We ran r²SCAN+rVV10 on SiH3(NiPr2) adsorbate on a bare α-Al2O3(0001) slab (non-dissociative adsorption, θ = 0.73 nm⁻²) (remark: at best metastable, as a reacted form is lower in r2SCAN+rVV10) and found that its shortest bond from adsorbate N to surface Al is 2.04 Å, its largest change in Si-N bond length on adsorption is 0.102 Å, its largest change in C-N bond length on adsorption is 0.074 Å and its largest change in Si-H bond length on adsorption is -0.015 Å.
We ran r²SCAN+rVV10 on atomic N/RuAl(110), clean surface (coverage of 1.00 nm⁻²) and found that its shortest bond from adsorbate N to surface Al is 2.02 Å and its shortest bond from adsorbate N to surface Ru is 1.84 Å.
When N2H4 adsorbed on the clean NiAl(110) surface (non-dissociative adsorption, θ = 1.08 nm⁻²) is calculated with vdW-DF2, the shortest bond from adsorbate N to surface Al is 2.13 Å.
When CH3CNCH2* on Al-terminated θ-CuAl2(001) is calculated with rev-vdW-DF2, the shortest bond from adsorbate N to surface Al is 2.00 Å, the shortest bond from adsorbate C to surface Al is 2.07 Å, the longest C-H bond length within the adsorbate is 1.11 Å, the longest C-N bond length within the adsorbate is 1.42 Å and the C-C bond length within the adsorbate is 1.52 Å.
When adsorbed NH on Al-terminated Al3Ti(110) is calculated with rev-vdW-DF2, the shortest bond from adsorbate N to surface Al is 1.86 Å, the shortest bond from adsorbate N to surface Ti is 2.25 Å and the N-H bond length within the adsorbate is 1.02 Å.
When tmeda adsorbed on Al/Co-terminated CoAl(110) (tmeda: tetramethylethylenediamine) is calculated with rev-vdW-DF2, the shortest bond from adsorbate N to surface Al is 2.35 Å, the longest C-N bond length within the adsorbate is 1.49 Å and the C-C bond length within the adsorbate is 1.52 Å.
We ran r²SCAN+rVV10 on pyridine adsorbed on the clean Al(111) surface (non-dissociative adsorption, θ = 0.91 nm⁻²) and found that its shortest bond from adsorbate N to surface Al is 2.08 Å and its largest change in C-N bond length on adsorption is 0.012 Å.